Computed values

With r2SCAN+rVV10, we obtain for the etch step (*O)3SiH + H2O(g) → (*O)3Si(OH) + H2(g) (H2O replacing H) on α-cristobalite SiO2(101) with 4.9 Si-H per nm² (1.63 nm² cell) a highest occupied level of the slab (before the step, relative to vacuum) of -8.13 eV, a lowest unoccupied level of the slab (before the step, relative to vacuum) of -0.74 eV and a change in the cell's outward dipole (at the transition state, from the surface before the step) of 0.14 e Å.

With HSE06-D3(BJ)//r2SCAN+rVV10, we obtain for a bare Si(100) slab with buckled Si–Si dimers in p(2×2) periodicity (1.18 nm² cell) a highest occupied level of the slab (relative to vacuum) of -5.51 eV and a lowest unoccupied level of the slab (relative to vacuum) of -4.70 eV.